Calculated properties

- gas-phase abstraction Ru(EtCp)(dmpd) + F → Ru(CH3C(CH2)CHC(CH2)CH2)(EtCp) + HF, dmpd: 2,4-dimethylpentadienyl: transition-state theory with Eckart tunneling on ωB97M-V//ωB97X-D3(BJ) (remark: not checked against measurements; in ωB97M-V at 300 °C it's limited by collisions, so only an upper bound; overstated, as the saddle lies below the reactants) log10 of the reaction probability per collision (100 °C, high-pressure limit) 0.0, log10 of the reaction probability per collision (200 °C, high-pressure limit) 0.0, log10 of the reaction probability per collision (300 °C, high-pressure limit) 0.0, log10 of the reaction probability per collision (400 °C, high-pressure limit) 0.0
- zinc-blende GaP, missing P atom (VP), total magnetic moment 1 μB for q = 0 and 0 μB for q = -1: DD-r2SCAN (remark: one charge is never the lowest (negative U)) mass-weighted displacement ΔQ between the charge states (0/-1) 8.81 amu^½ Å, largest displacement of an atom between the charge states (0/-1) 0.79 Å